DFT results

1. Fe3CoNi2 [No. 12], (010)-oriented surface, 3.6 Å thin film: PBEsol work function 4.45 eV